First-principles data

rhombohedral YOF (space group No. 166), nickel replacing yttrium (NiY); DD-RSH-CAM (remark: a further charge may be stable; the carriers may be the host's own; a charge may not be stable; this method missed its lab check); highest thermodynamically stable charge state 2 e; lowest stable charge state q -3 e
HBr-treated MoO3(010) (alpha phase, bare before treatment, 10.8 molecules adsorbed per nm²), 1.29 nm² slab cell; r²SCAN+rVV10 (remark: a rebuilt layer, which a real surface needn't reach; the slab may be too thin); highest occupied state of the slab's upper half relative to the vacuum level -7.22 eV; CBM of the slab's upper half vs. vacuum -6.26 eV
H:GaP(001)-2×2, reaction Mg(C5H5)2(g) + H* → MgC5H5* + C5H6(g) (exchange with a surface group; the molecule's C atom bonds to the surface group's H atom, and the rest of the molecule stays on the surface) at a surface P atom, one hydrogen atom per dimer, 1.18 nm² surface cell; HSE06-D3(BJ)//r²SCAN+rVV10 (remark: not checked against measurements); energy of reaction between isolated reactants and isolated products -0.04 eV; reaction energy ΔE, separated reactants → adsorbed products (before desorption) -0.38 eV; desorption energy of the gaseous product 0.33 eV
a-SiO2 (free OH areal density 1.4 nm⁻²), recoil ejection of Si(OH) from the surface, outward-normal kick to Si(OH) (3× Si-O surface bonds, Si at −1.05 Å relative to the highest atom), 1.45 nm² cell area, 0 K, one trajectory, 20.29 eV recoil, fragment comprising the kicked atoms and ligands that remained bound to them, less any that dissociated; r²SCAN molecular dynamics (remark: a learned potential made the glass); rise of the departing fragment at 5.77 fs 0.53 Å; rise of the departing fragment at 11.57 fs 1.01 Å; rise of the departing fragment at 18.46 fs 1.51 Å; rise of the departing fragment at 27.92 fs 2.05 Å; rise of the departing fragment at 39.55 fs 2.51 Å; rise of the departing fragment at 57.46 fs 3.00 Å